With Boltzmann equation in PET-MAD, on a structure that the potential relaxed and DFT didn't, we obtain for MgAl2SiN4 (space group Pmn21) (temperature: 300) a share of the lattice thermal conductivity that is tunnelling between modes at 300 K by the Boltzmann equation in a learned potential of 0.30 %, a share of the heat-carrying phonons' scattering that is by four-phonon collisions at 300 K by the Boltzmann equation in a learned potential of 1.9 %, a free path beyond which half of the heat is carried at 300 K by the Boltzmann equation in a learned potential of 224.7 nm, a lattice thermal conductivity along a at 300 K by the Boltzmann equation in a learned potential of 88.39 W/(m K), a lattice thermal conductivity along b at 300 K by the Boltzmann equation in a learned potential of 95.07 W/(m K) and a lattice thermal conductivity along c at 300 K by the Boltzmann equation in a learned potential of 94.82 W/(m K). With r²SCAN+U, with HSE06's ε∞, we obtain for Li2CoSiO4 (space group Pna21) a static dielectric constant of 6.3. Calculations on orthorhombic Li2VF4 (space group Imma, orthorhombic) (temperature: 300) with HSE06 (remark: without scattering by spins) yield a lattice thermal conductivity in its best direction at 300 K by the Boltzmann equation in HSE06 of 5.50 W/(m K), a mean lattice thermal conductivity with one isotope of each element at 300 K by the Boltzmann equation in HSE06 of 4.33 W/(m K), a lattice thermal conductivity along a at 300 K by the Boltzmann equation in HSE06 of 3.52 W/(m K), a lattice thermal conductivity along b at 300 K by the Boltzmann equation in HSE06 of 5.50 W/(m K) and a lattice thermal conductivity along c at 300 K by the Boltzmann equation in HSE06 of 3.96 W/(m K). Calculations on tetragonal ordered Mg0.5Zn0.5S (space group P-4m2, tetragonal) with r2SCAN yield a density of 3.03 g/cm³, an energy above competing phases of 29 meV/atom and a cohesive energy of 3.56 eV/atom.